Calculated properties

- Cd2 Se1 Te3 Zn2 (#8), at the lattice parameters of Mg2Zn2SeTe3: DFT (r2SCAN) (remark: without LO-TO splitting) highest optical phonon frequency at Γ 190 cm⁻¹
- Al8 Ba1 Sr3 (#156): PET-OMat-S (machine-learned potential) bulk modulus K 44 GPa
- As1 Ga3 P1 Sb1 (#20): hybrid DFT (HSE06) formation energy from the elements -0.38 eV/atom
- C15 NbCo2 (Fd-3m), +3% biaxial strain in the (001) plane: DFT (r2SCAN) wavenumber of the lowest-lying optical phonon at the Brillouin zone centre (negative if imaginary) -81.16 cm⁻¹
- Pt2CuAl (I4/mmm): PET-OMat-S (machine-learned potential) (remark: without LO-TO splitting) highest optical phonon frequency at Γ 270 cm⁻¹
- Hf2SiB6 (P6/mmm): MS2 formation energy from the elements -0.37 eV/atom
- C3 O8 Si1 (#5): N12 average electron effective mass 0.93 m_e
- In2 Mg1 (#155): DFT (r2SCAN) V/N 24.3 Å3/atom
- Ag1 Cu2 Ir1 (#25): DFT (r2SCAN) V/N 13.8 Å3/atom
- Ga2 In1 N2 Sb1 (#8): DFT (r2SCAN) calculated bandgap 0.00 eV
- TaZrB4 (P6/mmm): DFT-LDA mean density of states in a window of roughly ±0.2 eV centred on EF 0.212 states/eV per atom
- Mg1 Sb1 Sr1 (#139): DFT (PBEsol) formation energy from the elements -0.77 eV/atom
- Ag1 Cu1 Ti8 Zn2 (#139): vdW-DF-cx (remark: doubtful: it includes the strain energy of another functional's geometry) formation energy from the elements -0.12 eV/atom
- Au1 C4 Cu1 Rb2 (#47), under an applied pressure of 0.5 GPa: DFT (r2SCAN) (remark: without LO-TO splitting) highest optical phonon frequency at Γ 2043 cm⁻¹
- Hf1 Se2 Te2 Zr1 (#8), (100) plane strained biaxially by +3%, remaining dimensions unchanged: rVV10 energy difference ΔE with respect to the unstrained lattice 15.09 meV per atom, average in-plane stress (σxx + σyy)/2 (tensile > 0) 2.727 GPa
- I4 K1 Li2 Rb1 (#38): rSCAN average electron effective mass 0.34 m_e
- MgTe (magnesium telluride) (#160), +1% (0001) biaxial strain: DFT (r2SCAN) energy difference ΔE with respect to the unstrained lattice 1.401 meV per atom, average in-plane stress (σxx + σyy)/2 (tensile > 0) 0.657 GPa
- Pt3 S5 Te1 (#8), uniaxial strain ε = -1.5% along [010]: BEEF-vdW (remark: doubtful: it relaxed to a cell whose proportions differ from the given one's by over 8%) V/N 22.5 Å3/atom
- Bi4 Sc7 Zr1 (#121), at the lattice parameters of ZrSc7Sb4: DFT (r2SCAN) wavenumber of the lowest-lying optical phonon at the Brillouin zone centre (negative if imaginary) 63.25 cm⁻¹
- Ag2 Al2 Mg1 (#12), +2.4% (001) biaxial strain: DFT (PBEsol) (remark: doubtful) energy difference ΔE with respect to the unstrained lattice 5.282 meV per atom
- D019 WCo3: HSEsol mean density of states in a window of roughly ±0.2 eV centred on EF 0.217 states/eV per atom, spin polarisation near the Fermi level -11.80 %, largest local magnetic moment (spin contribution) 1.108 Bohr magnetons
- C2 Mo1 Ta3 Zn2 (#156): hybrid DFT (HSE06) V/N 14.0 Å3/atom
- Fr2 I5 Mo1 O1 (#107), uniaxial strain ε = -1.5% along [110]: r2SCANh (remark: not the ground state) largest local magnetic moment (spin contribution) 0.474 Bohr magnetons, energy difference ΔE with respect to the unstrained lattice 0.291 meV per atom, tension-positive uniaxial stress -0.142 GPa
- Ag7 Al1 (#225): hybrid DFT (HSE06) (remark: doubtful: it includes the strain energy of another functional's geometry) formation energy from the elements -0.03 eV/atom